Computed values

CaF2 (Fm-3m, cubic), F vacancy (V_F), defect charge of +1 / r²SCAN (remark: such values missed their lab check, which had only other elements) / initial-state F 1s core-level binding-energy shift relative to the perfect crystal, averaged over 6 atoms 2.5 Å from the defect center: 0.69 eV / initial-state Ca 2p core-level binding-energy shift relative to the perfect crystal, averaged over 4 atoms 2.5 Å from the defect center: 0.42 eV / initial-state F 1s core-level binding-energy shift relative to the perfect crystal, averaged over 6 atoms 3.9 Å from the defect center: 0.51 eV / initial-state F 1s core-level binding-energy shift relative to the perfect crystal, averaged over 2 atoms 4.8 Å from the defect center: 0.54 eV